Formula & Space group & System & Functional & Remark & Result \\
\hline
Zr$_{6}$PtSb$_{2}$ & P$\bar{6}$2m & relaxed using the r2SCAN functional & r2SCAN with spin–orbit coupling & - & ρλ along the a axis at constant λ 56.7 ×10⁻¹⁶ Ω m²; resistivity–mean free path product for transport along c, constant-λ approximation 7.69 ×10⁻¹⁶ Ω m²; resistivity × mean free path (constant MFP, based on direction-averaged conductivity) 18.2 ×10⁻¹⁶ Ω m² \\
La$_{2}$Ni$_{2}$Zn & Immm & r2SCAN-optimized geometry with lattice parameters a < b < c & r2SCAN with spin–orbit coupling & - & areal ballistic conductance for transport normal to the (111) plane 0.492 ×10¹⁵ S/m² \\
bare Ru(0001) versus methylated amorphous SiO2 (a model of SiOCH), with 2.8 Si-CH3 and 1.4 OH per nm² & - & initial uptake of (ethylcyclopentadienyl)(pyrrolyl)ruthenium after the inhibitor acetylacetone (enol) (100 Pa; a full layer wherever it stays), precursor at 10 Pa & transition-state theory on rev-vdW-DF2//r2SCAN+rVV10 (no better than guessing on published processes) & this method missed its lab check on sticking probabilities; first steps on ideal surfaces, not a film's selectivity; one patch of a glass that a learned potential made; the slab may have a lower form; this approach missed its lab check on selectivity; uptake on Ru(0001) is rough & log10 of the relative uptake rate on Ru(0001) versus SiOCH at 150 °C -6.3; log10 of the relative uptake rate on Ru(0001) versus SiOCH at 250 °C -6.0; log10 of the relative uptake rate on Ru(0001) versus SiOCH at 350 °C -5.7 \\
MoP & P$\bar{6}$m2 & freestanding 1.2-nm-diameter nanowire oriented along the [10$\bar{1}$0] direction, longitudinal transport at 300 K, one 44-atom Mo$_{22}$P$_{22}$ unit per period, from projections onto atom-centered spheres & DFT (r2SCAN) & magnetic here, unlike the bulk, perhaps spuriously; functionals differ widely on its moments; the k-mesh may miscount a channel & relative contribution of under-coordinated atoms to the ballistic conductance 66.0 % \\
L12 ZrIr$_{3}$ & Pm$\bar{3}$m & relaxed using the r2SCAN functional & PBEsol + Boltzmann transport with a constant relaxation time & the same calculation in r2SCAN missed its lab check on Hall coefficients for a constant mean free path & weak-field ordinary Hall coefficient at 295 K 2.03 ×10⁻¹⁰ m³/C \\
gas-phase dissociative ionization e⁻ + SnMe2(OMe)2 → SnMe(OMe)2⁺ + CH3 + 2 e⁻ & - & - & PBE0-D3(BJ)//ωB97X-D3(BJ) & not checked against measurements & thermodynamic threshold energy at 0 K 9.79 eV \\
ScSi & Cmcm & (130) slab, outer planes as cut: Sc/Sc/Si/Si at depths of 0.0/0.4/0.8/2.1 Å, axes: 4.0 × 9.9 × 3.7 Å & r2SCAN+rVV10//rev-vdW-DF2 & not checked against measurements & E$_{vac}$ − E$_{F}$ 3.31 eV \\
fcc Rh(111)/Si (12.4 atoms/nm²)/fcc Rh(111) interface & - & bottom-up stacking order, aligned close-packed rows, the two electrodes twinned with respect to each other & LAK + Landauer transport & the same calculation in r2SCAN missed its lab check on sharp joins of pure metals; an idealized interface; a lower structure may exist & RA 0.708 fΩ m²; mean electron reflectivity 61.1 %; Landauer conductance per unit area 0.8625 ×10¹⁵ S/m² \\
sapphire (Al$_{2}$O$_{3}$) & - & $\mathrm{H_{i}}$–$\mathrm{v_{O}}$, charge +1, C2 symmetry, local vibrational mode: the highest of 3 & DFT (r2SCAN) & the H fills the vacancy & kinetic energy distribution (KED) fraction for the H atom in the defect 0.95; angle of the mode eigenvector to the crystallographic c axis at the defect's hydrogen atom 49 degrees \\
amorphous In-Ga-Zn oxide (In:Ga:Zn = 5:1:3) & - & In atom (with a share of the trapped electrons; neighbours O at 2.10, 2.37 and 2.41 Å; nearest metal In at 3.01 Å; 1.69 Å from the defect) at an O vacancy (charge 0; the missing O was bonded to 3 In and 1 Zn; nearest metals In at 1.7 Å, In at 1.9 Å, Zn at 2.2 Å, In at 2.7 Å and In at 3.5 Å) & LAK ΔSCF on r2SCAN geometries & not checked against measurements; a learned potential made the glass & In 3d core-level binding energy shift relative to the In average in the defect-free film 0.00 eV \\
α-cristobalite SiO$_{2}$(101) with OSiMe3 and OH coverages of 2.4 and 2.4 nm⁻² & - & O atom (in N2O; bonded to N, and to Si of the surface) of reacted N2O (turned into CH3N2O (with CH3 from the slab, on Si)), surface coverage 0.61 nm⁻² & HSE06 ΔSCF on r2SCAN+rVV10 geometries & not checked against measurements; one of several forms of this termination; other products may be lower & O 1s BE shift (reference: O attached to N in N$_{2}$O vapor) -4.26 eV \\
amorphous In-Ga-Zn oxide (In:Ga:Zn = 10:1:1) & - & O atom (bonded to 3 In and 1 Ga; 2.86 Å from the defect) at an O vacancy holding one H (charge +1; as H on metal; the missing O was bonded to 4 In; nearest metals In at 2.0 Å, In at 2.3 Å, In at 2.6 Å, In at 2.7 Å and Ga at 3.4 Å) & HSE06 on r2SCAN geometries & such values missed their lab check; a learned potential made the glass & ¹⁷O quadrupole coupling constant (C_Q) 1.33 MHz \\
freestanding ZrO$_{2}$ membrane with (100) faces and 8 cation layers, derived from the polar oIII polymorph (Pca2_1) & - & polar c axis, optimized in-plane lattice constants, as-cut surface areas used, unpassivated & r2SCAN on r2SCAN+rVV10 geometries & not checked against measurements; the film left that phase as it relaxed, and what it became depends on the search & surface excess energy per unit area relative to the parent crystal, averaged over both sides 1.184 J/m^2; energy difference E − E$_{m}$ (m: bulk monoclinic P21/c phase) 287.8 meV per cation; vacuum-level difference ΔE$_{vac}$ between the two sides (absolute value) 0.00 eV \\
[Pd(NH$_{3}$)$_{2}$(H$_{2}$O)$_{2}$]2+ (solvent: water) & - & square planar, S = 0 & B3LYP-D4/C-PCM with 12 explicit outer waters & - & d$_{av}$(Pd–N$_{ammine}$) 2.027 Å; average Pd–OH₂ bond length 2.075 Å; number of solute–H···OH₂ hydrogen bonds to the outer waters 7; number of HOH···solute hydrogen bonds from the outer waters 2 \\
amorphous InGaZnO_x (In/Ga/Zn molar ratio 1/2/1) & - & Ga atom (bonded to 5 O at 1.84 to 2.32 Å), melt-quench model no. 4, without defects & DFT (r2SCAN) & such values missed their lab check; a learned potential made the glass & ⁷¹Ga quadrupole coupling C_Q (eQV_zz/h) 25.7 MHz; quadrupole asymmetry parameter η 0.63 \\
TiN(001)/a-HfO$_{2}$/TiN(001) MIM structure with 5.2 added oxygen atoms per nm² & - & interstitial N (1.2 Å outside the electrode's outer plane; nearest its centre are N at 0.0 Å, N at 1.4 Å and Ti at 2.0 Å) in a stack & PBEsol on r2SCAN geometries & atoms' shifts narrowly missed their lab check; one small model of the interface; the stack has a lower, rebuilt form; includes a wider rearrangement of the stack & defect-induced initial-state O 1s binding-energy shift for one atom 2.7 Å from the defect center (higher-valued of 2 site types at that distance) 0.51 eV; N 1s ΔBE due to the defect (initial state, single atom, r = 2.7 Å from the defect centre) -0.16 eV; Ti 2p ΔBE due to the defect (initial state, single atom, r = 2.9 Å from the defect centre) -0.20 eV; O 1s ΔBE due to the defect (initial state, single atom, r = 3.0 Å from the defect centre) 0.01 eV; Ti 2p ΔBE due to the defect (initial state, single atom, r = 3.1 Å from the defect centre) 0.01 eV; N 1s ΔBE due to the defect (initial state, single atom, r = 3.2 Å from the defect centre) -0.07 eV \\